IrPtSi2 in P21/m / SevenNet-l3i5 (machine-learned potential) / formation energy -0.69 eV per atom
Ge3Si (11-20) surface in P3m1, H-terminated 8.0 Å slab / revPBE (remark: doubtful: it includes the strain energy of another functional's geometry) / surface energy relative to the bulk and H2 molecules 0.183 J/m²
BaCuTeF (1 0 0) surface in P4/nmm, film thickness 8.6 Å / LDA / surface energy 0.49 J/m²
TiTa2W3 in P2/m / PET-OMAD-S (machine-learned potential) / bulk modulus 216 GPa
MoCrAl (1 1 0) surface in I4mm, film thickness 6.5 Å / PBE (remark: doubtful) / work function 4.80 eV
HfTaS2Te2 in P2/m / r2SCAN+rVV10 / density of states within about 0.2 eV of the Fermi level 0.444 states/eV per atom
antiferrodistortive SrTiO3, Li_i⁰, supercell size: 40 atoms, reference: pure elements / PBE (remark: doubtful: it includes the strain energy of another functional's geometry) / formation energy 1.19 eV
awaruite (Ni3Fe), (1 1 1) surface, film thickness 6.1 Å / PET-OMat-S (machine-learned potential) / surface energy 2.11 J/m²
Zn5S3Te2 (1 0 0) surface in C2, film thickness 17.8 Å / r2SCAN (remark: doubtful: it includes the strain energy of another functional's geometry) / surface energy 0.76 J/m²
cubic AlP / PBEsol / mean electronic relative permittivity 8.305 / long-wavelength refractive index (mean over directions) 2.882 / birefringence (extraordinary less ordinary index) 0.000; vs lab value: electronic permittivity = 7.54, refractive index = 3 (zincblende, 298 K)
TaNb2 in Fmmm / LDA (VWN) / density of states within about 0.2 eV of the Fermi level 1.476 states/eV per atom / mean Fermi velocity 4.652 10⁵ m/s
GeSi2N4 (0 1 0) surface in P21/m, film thickness 4.5 Å / PBE / electron affinity 5.29 eV
Bi3SbTe6 in Cm, ultrathin sheet, 2-layer / r2SCAN+D3(BJ) (remark: doubtful) / electron affinity 4.36 eV
2H-ZnS (11-20) surface, film thickness 7.7 Å / PBE / surface energy 0.36 J/m²
corundum-type In2O3 in R-3c, (10-11) surface, 6.9 Å film / PET-OMAD-S+D3(BJ) (machine-learned potential) / surface energy 1.29 J/m²
ZrTiN2 in R-3m, O_i⁰, supercell size: 32 atoms, reference: pure elements / MACE-MPA-0 (machine-learned potential) / formation energy 0.79 eV
Al2PAs in P-4m2, P_As⁰, supercell size: 32 atoms, reference: pure elements / PBE+D3(BJ) / formation energy -0.35 eV
Zr3Ti4N7 in C2/m, V_N⁰ (site 4 of 4), supercell size: 42 atoms, reference: pure elements / SevenNet-0 (machine-learned potential) / formation energy 3.10 eV
NbC (1 1 0) surface in F-43m, film thickness 3.4 Å / PET-MAD-S 1.6 (machine-learned potential) / surface energy 2.23 J/m²; vs lab value: NbC (Fm-3m): mean surface energy = 2.35 J/m²
Ge3Si3N8 in Imm2, Sb_Si (6-fold site), site fraction 1/6 / PBE (remark: doubtful) / substitution energy 5.71 eV
Pb2TeS (1 1 0) surface in P4/mmm, film thickness 12.6 Å / HSE03 / calculated band gap 0.82 eV
CdZnTe2 (1 0 0) surface in Pmn21, film thickness 6.8 Å / PBE / calculated band gap 1.88 eV
TiNbRu2 in Fm-3m / PW91 / density of states within about 0.4 eV of the Fermi level 0.890 states/eV per atom
rutile-type MnF2 / r2SCAN+rVV10 / largest spin moment on one atom 4.213 μB; vs lab value: ordered moment = 5 μB (rutile, for Mn)
GaAlAsSb (11-20) surface in P3m1, film thickness 6.3 Å / HSE06@PBE / calculated smallest direct gap 1.490 eV
In3Se2S in Cm, ultrathin sheet, 2-layer / HSE06@PBE / ionization energy 6.16 eV
TiNbVTaO8 in Pm / WC / magnetic moment 0.23 μB per atom
Sc3Ta3Al2N2 in Amm2 / PBEsol / lattice constant a 8.623 Å / lattice constant b 3.235 Å / lattice constant c 11.02 Å
α-MgH2 in P42/mnm, (100) surface, 13.5 Å film / PBE / ionization energy 6.11 eV
MgPbC2N4 in C2/m, neutral C vacancy, 32-atom cell, from the pure elements / MACE-MPA-0 (machine-learned potential) / formation energy 1.60 eV
GeSb2Se2Te2 in R3m, ultrathin sheet, 2-layer / rVV10 / mean distance to the nearest neighbour 2.913 Å / height between the outermost atoms 24.61 Å / mean spacing of the layers 13.68 Å
InAlPAs in Pm, Ge_As (site 2 of 3), site fraction 1/6 / PET-OMat-S (machine-learned potential) / substitution energy 1.41 eV